Computed values

Mo(CO)6 adsorbed on a full inhibitor layer of butyltrihydroxysilane (bound by Si(nBu)(OH)3 + H* → SiC4H11O2* + H2O; 2.8 per nm²), less one molecule per cell, on amorphous SiO2 surface bearing 4.1 OH groups per nm² (supercell area 1.45 nm², p_gas = 10 Pa) was studied in transition-state theory on ωB97M-V//r2SCAN+rVV10 (remark: not checked against measurements; one patch of a glass that a learned potential made; the slab has a lower form; with estimated vibrations), where its log10 θeq of the intact molecule at 250 °C, neglecting reactions equals -5.0.